PBEsol ΔSCF on r2SCAN+rVV10 geometries predicts that an N atom (in a molecule with no bond to the surface; bonded to 2 C and Hf; accepting an H bond from O; one of 3 alike) of intact adsorbed HfCp(NMe2)3 on α-cristobalite SiO2 (101) with silanol number αOH = 4.9 nm⁻² (single silanols) (at a coverage of 0.61/nm²) (remark: its lab check passed, but had no case like this) has a N 1s core-level binding energy (CLBE, from the surface's pre-adsorption vacuum level, aligned to one measured peak) of 403.79 eV.
harmonic transition-state theory on rev-vdW-DF2 predicts that Ta(CH3)3Cl2* + Al(CH3)2* -> Ta(CH3)3Cl* + Al(CH3)2Cl* on Al-terminated Al3Ta (110) (remark: this method missed its lab check on barriers; only an estimate, as no saddle converged) has a 300 °C reverse rate constant per site at unit coverages, log10(k/s⁻¹) of -6.9.
rev-vdW-DF2 predicts that the reaction Al(C2H5)3F* → Al(C2H5)3* + F* on Al/Rh-terminated RhAl(110) (remark: this method puts whole depositions too far uphill; a bond is so stretched that an adsorbate may be little more than its pieces) has a ΔEr (each adsorbed species calculated separately) of 0.52 eV.
r2SCAN+rVV10 predicts that the reaction [CH3O3S]* + Hf(NMe2)4 → NMe2* + [CH3O3S]Hf(NMe2)3* (Hf(NMe2)4 = tetrakis(dimethylamido)hafnium) at a full inhibitor layer of methanesulfonic acid (bound by MeSO3H → CH3SO3* + ½ H2; 5.4 per nm²) on bare Cu(111) slab (1.48 nm² supercell) (remark: not checked against measurements; a surface atom is drawn up, over an unknown barrier; includes a rearrangement of the surface; the reference layer relaxed to a lower form) has an energy of the adsorbed products relative to the separated reactants of -0.19 eV.
r2SCAN+rVV10 gives AlMe3 adsorbed on bare Au(111) (molecular adsorption, coverage 0.86 nm⁻²) (remark: the real surface's reconstruction is left out) a Bader charge on the adsorbate (net, positive for electron loss) of 0.56 e and a work function shift upon adsorption of -0.42 eV.
ωB97X-D3(BJ) predicts that the gas-phase abstraction RuOF4 + H → RuOF3 + HF has a bond length r(Ru–F) (reactant 1, reacting bond) of 1.83 Å, a Mayer bond index for the Ru-F bond that reacts in the first reactant of 0.83 and a Ru Hirshfeld charge (first reactant) of 1.00 e.
r2SCAN with a full core hole predicts that an O atom (neighbours Ga at 1.80 Å (which has 4 O), Zn at 2.06 Å (4 O), In at 2.17 Å (6 O)) in amorphous InGaZnO4 with a low mass density of 5.53 g cm⁻³ (defect-free, melt-quenched sample 1, broadened by 1 eV, energy scale aligned to the experimental peak of ZnO) (remark: not checked against measurements; a learned potential made the glass) has a σ_peak (O K-edge absorption, 1st of 3 peaks) of 1.05 Mb, a peak absorption cross section at the oxygen K edge (2nd peak out of 3) of 0.56 Mb and a σ_peak (O K-edge XAS, peak 3 of 3) of 0.45 Mb.
HSE06 gives gadolinium-doped wurtzite Al0.75Sc0.25N (8.33% of cation sites) (σ = 0, single SQS configuration, Al32Sc12Gd4N48) (remark: the same calculation in r2SCAN+rVV10 missed its lab check) a high-frequency relative permittivity ε∞ perpendicular to c of 4.85 and a high-frequency relative permittivity ε∞ along c of 5.02.